First-principles data

Calculations on an isolated [110] nanowire with a diameter of 0.6 nm, made of Mo (molybdenum) (Im3̄m, #229) (8 atoms per repeat) with DFT (r2SCAN) yield a broken-bond fraction of the ideal bulk-truncated structure (bulk bonds ≤ 3.28 Å) of 46 % and a fraction of undercoordinated atoms in the ideal bulk-cut structure of 100 %.
With DFT (r2SCAN), we obtain for an isolated [111] nanowire with a diameter of 0.81 nm, made of Ir (iridium) (Fm3̄m, #225) (24 atoms per repeat) a broken-bond fraction of the ideal bulk-truncated structure (bulk bonds ≤ 3.27 Å) of 33 % and a fraction of undercoordinated atoms in the ideal bulk-cut structure of 92 %.
With DFT-PBEsol, we obtain for an isolated [110] nanowire with a diameter of 0.85 nm, made of CoAl (cobalt aluminide) (Pm3̄m, #221) (20 atoms per repeat, as Al10Co10) a broken-bond fraction of the ideal bulk-truncated structure (bulk bonds ≤ 2.93 Å) of 30 % and a fraction of undercoordinated atoms in the ideal bulk-cut structure of 80 %.
With DFT-PBEsol, we obtain for a free-standing 1.48 nm diameter [100] nanowire of Pt (Fm-3m) (45 atoms per repeat) a broken-bond fraction of the ideal bulk-truncated structure (bulk bonds ≤ 3.32 Å) of 19 % and a fraction of undercoordinated atoms in the ideal bulk-cut structure of 53 %.
With DFT (r2SCAN), we obtain for an isolated [100] nanowire with a diameter of 1.06 nm, made of WSi₂ (tungsten disilicide) (I4/mmm, #139) (21 atoms per repeat, as W7Si14) a broken-bond fraction of the ideal bulk-truncated structure (bulk bonds ≤ 3.13 Å) of 25 % and a fraction of undercoordinated atoms in the ideal bulk-cut structure of 62 %.
With DFT (r2SCAN), we obtain for an isolated [100] nanowire with a diameter of 1.2 nm, made of CoSi₂ (cobalt disilicide) (Fm3̄m, #225) (48 atoms per repeat, as Co16Si32) a broken-bond fraction of the ideal bulk-truncated structure (bulk bonds ≤ 2.76 Å) of 19 % and a fraction of undercoordinated atoms in the ideal bulk-cut structure of 58 %.
Calculations on an isolated [110] nanowire with a diameter of 0.61 nm, made of NiAl (nickel monoaluminide) (Pm3̄m, #221) (10 atoms per repeat, as Al5Ni5) with DFT (r2SCAN) yield a broken-bond fraction of the ideal bulk-truncated structure (bulk bonds ≤ 2.97 Å) of 43 % and a fraction of undercoordinated atoms in the ideal bulk-cut structure of 100 %.
Calculations on an isolated [100] nanowire with a diameter of 0.65 nm, made of Al₃Sc (scandium trialuminide) (Pm3̄m, #221) (8 atoms per repeat, as Al6Sc2) with DFT (r2SCAN) yield a broken-bond fraction of the ideal bulk-truncated structure (bulk bonds ≤ 3.47 Å) of 44 % and a fraction of undercoordinated atoms in the ideal bulk-cut structure of 100 %.
Calculations on a free-standing 1.04 nm diameter [110] nanowire of W (Im-3m) (24 atoms per repeat) with DFT (r2SCAN) yield a broken-bond fraction of the ideal bulk-truncated structure (bulk bonds ≤ 3.3 Å) of 27 % and a fraction of undercoordinated atoms in the ideal bulk-cut structure of 75 %.
With DFT (r2SCAN), we obtain for a free-standing 0.45 nm diameter [010] nanowire of Ru2Si (Pnma) (5 atoms per repeat, as Ru3Si2) a broken-bond fraction of the ideal bulk-truncated structure (bulk bonds ≤ 2.94 Å) of 56 % and a fraction of undercoordinated atoms in the ideal bulk-cut structure of 100 %.
Calculations on an isolated [100] nanowire with a diameter of 0.45 nm, made of Cu (copper) (Fm3̄m, #225) (5 atoms per repeat) with DFT (r2SCAN) yield a broken-bond fraction of the ideal bulk-truncated structure (bulk bonds ≤ 3.03 Å) of 57 % and a fraction of undercoordinated atoms in the ideal bulk-cut structure of 100 %.
Calculations on a free-standing 0.86 nm diameter [010] nanowire of PtSi (Pnma) (14 atoms per repeat, as Pt7Si7) with DFT (r2SCAN) yield a broken-bond fraction of the ideal bulk-truncated structure (bulk bonds ≤ 2.9 Å) of 30 % and a fraction of undercoordinated atoms in the ideal bulk-cut structure of 79 %.
With DFT (r2SCAN), we obtain for a free-standing 0.63 nm diameter [110] nanowire of Nb (Im-3m) (8 atoms per repeat) a broken-bond fraction of the ideal bulk-truncated structure (bulk bonds ≤ 3.45 Å) of 46 % and a fraction of undercoordinated atoms in the ideal bulk-cut structure of 100 %.
Calculations on an isolated [111] nanowire with a diameter of 1.06 nm, made of Rh (rhodium) (Fm3̄m, #225) (42 atoms per repeat) with DFT (r2SCAN) yield a broken-bond fraction of the ideal bulk-truncated structure (bulk bonds ≤ 3.23 Å) of 25 % and a fraction of undercoordinated atoms in the ideal bulk-cut structure of 71 %.
Calculations on an isolated [110] nanowire with a diameter of 1.33 nm, made of Au (gold) (Fm3̄m, #225) (23 atoms per repeat) with DFT (r2SCAN) yield a broken-bond fraction of the ideal bulk-truncated structure (bulk bonds ≤ 3.5 Å) of 20 % and a fraction of undercoordinated atoms in the ideal bulk-cut structure of 61 %.
With DFT (r2SCAN), we obtain for an isolated [110] nanowire with a diameter of 0.42 nm, made of CoSi (cobalt monosilicide) (P2₁3, #198) (8 atoms per repeat, as Co4Si4) a broken-bond fraction of the ideal bulk-truncated structure (bulk bonds ≤ 2.75 Å) of 58 % and a fraction of undercoordinated atoms in the ideal bulk-cut structure of 100 %.
With DFT (r2SCAN), we obtain for a free-standing 1.2 nm diameter [110] nanowire of RhAl (Pm-3m) (36 atoms per repeat, as Al18Rh18) a broken-bond fraction of the ideal bulk-truncated structure (bulk bonds ≤ 3.09 Å) of 22 % and a fraction of undercoordinated atoms in the ideal bulk-cut structure of 67 %.
Calculations on an isolated [111] nanowire with a diameter of 0.45 nm, made of Al (aluminum) (Fm3̄m, #225) (7 atoms per repeat) with DFT (r2SCAN) yield a broken-bond fraction of the ideal bulk-truncated structure (bulk bonds ≤ 3.38 Å) of 57 % and a fraction of undercoordinated atoms in the ideal bulk-cut structure of 100 %.
With DFT (r2SCAN), we obtain for an isolated [101̄0] nanowire with a diameter of 0.65 nm, made of WC (tungsten carbide) (P6̄m2, #187) (16 atoms per repeat, as W8C8) a broken-bond fraction of the ideal bulk-truncated structure (bulk bonds ≤ 2.64 Å) of 33 % and a fraction of undercoordinated atoms in the ideal bulk-cut structure of 88 %.
With DFT (r2SCAN), we obtain for an isolated [21̄1̄0] nanowire with a diameter of 0.48 nm, made of TaSi₂ (tantalum disilicide) (P6₂22, #180) (6 atoms per repeat, as Ta2Si4) a broken-bond fraction of the ideal bulk-truncated structure (bulk bonds ≤ 3.13 Å) of 53 % and a fraction of undercoordinated atoms in the ideal bulk-cut structure of 100 %.
Calculations on an isolated [110] nanowire with a diameter of 1.33 nm, made of Ta (tantalum) (Im3̄m, #229) (36 atoms per repeat) with DFT (r2SCAN) yield a broken-bond fraction of the ideal bulk-truncated structure (bulk bonds ≤ 3.44 Å) of 22 % and a fraction of undercoordinated atoms in the ideal bulk-cut structure of 67 %.
Calculations on an isolated [100] nanowire with a diameter of 0.42 nm, made of TiSi (titanium monosilicide) (Pnma, #62) (6 atoms per repeat, as Ti3Si3) with DFT (r2SCAN) yield a broken-bond fraction of the ideal bulk-truncated structure (bulk bonds ≤ 3.08 Å) of 58 % and a fraction of undercoordinated atoms in the ideal bulk-cut structure of 100 %.
Calculations on a free-standing 0.56 nm diameter [111] nanowire of RuSi (Pm-3m) (10 atoms per repeat, as Ru5Si5) with DFT (r2SCAN) yield a broken-bond fraction of the ideal bulk-truncated structure (bulk bonds ≤ 3.03 Å) of 46 % and a fraction of undercoordinated atoms in the ideal bulk-cut structure of 100 %.
Calculations on a free-standing 0.57 nm diameter [110] nanowire of IrAl (Pm-3m) (8 atoms per repeat, as Al4Ir4) with DFT (r2SCAN) yield a broken-bond fraction of the ideal bulk-truncated structure (bulk bonds ≤ 3.11 Å) of 46 % and a fraction of undercoordinated atoms in the ideal bulk-cut structure of 100 %.